Computed values

formula	system	method	bond length from Pd to the ligand's alcohol O [Å]	bond length from Pd to the ligand's amine N [Å]	bond length from Pd to water [Å]
[Pd(C$_2$H$_6$NO)(H$_2$O)$_2$]+ in water	square planar, singlet, ligand bound by 1 alcohol O and 1 amine N; ligand, in any protonation state: ethanolamine	B3LYP-D4/C-PCM with no outer waters	1.965	2.026	2.116